DFT results

Q: What does transition-state theory on optB88-vdW//r²SCAN+rVV10 give for the reaction RuO4 → RuO3* + O* at a full inhibitor layer of methanesulfonic acid (bound by MeSO3H → CH3SO3* + ½ H2; 5.4 per nm²), less one molecule per cell, on clean copper (111) surface (in-plane cell area 1.48 nm², pressure of the gas 10 Pa) (remark: not checked against measurements; the inhibitors move aside, over an unknown barrier; the reference layer relaxed to a lower form; with estimated vibrations)?
A: The Arrhenius activation energy of the reaction from the adsorbed state (250 °C) is 1.34 eV, the log10 of the rate constant of the reaction from the adsorbed state in s⁻¹ (250 °C) is 0.3, the log10 of the reverse rate constant in s⁻¹ (250 °C) is 9.8 and the log10 of the forward rate per site in s⁻¹, ignoring the reverse reaction (250 °C) is 0.2.

Q: What does r²SCAN-D4//ωB97X-D3(BJ) give for the gas-phase dissociation Al(nPr)Cl2 → AlCl2 + nPr (remark: not checked against measurements)?
A: The bond dissociation energy at 0 K is 3.07 eV.

Q: What does rev-vdW-DF2 with HSE06 band edges give for Pᵢ in monoclinic As₂Se₃ [#14] (chemical potentials referenced to the elemental phases) (remark: a lower state may be missing; not checked against measurements)?
A: The formation energy with Fermi level in mid gap is 1.33 eV and the most stable charge with Fermi level in mid gap is -1 e.

Task: estimate the r²SCAN+rVV10 result for the antipolar Pbca phase of ZrO₂ with Gd substituted on 6.25% of the cation sites and 1.56% of the O sites vacant for charge compensation (in-plane cell vectors of the polar phase's (111) plane scaled by 0% biaxial strain, own orientation of lowest energy, one special quasi-random Zr₃₀Gd₂O₆₃ cell).
Answer: volume per cation site 34.16 Å³ and mean in-plane stress (positive if tensile) 0.5 GPa